DFT results

compound, system, functional, remark, result
polar o-HfO2 with 12.5% of the cations replaced by Ti, "(001) film at +2% biaxial strain, one quasi-random Hf28Ti4O64 cell, uniform polarization reversal with the polar and spacer layers swapping roles", r2SCAN+rVV10, not checked against measurements; the path passes a structure below both polar states, ferroelectric switching barrier 1.2 meV per formula unit
interstitial H in a-InGaZnO4 at a reduced density of 4.75 g/cm³, 168-atom sample no. 6, HSE06 (relaxed in HSE06) + transition-state theory with r2SCAN prefactors, "a learned potential made the glass; the activation energy is too high, to judge by measurements", "log10 D (cm²/s) at 100 °C, q = +1 -20.2; log10 D (cm²/s) at 200 °C, q = +1 -16.3; log10 D (cm²/s) at 300 °C, q = +1 -13.8"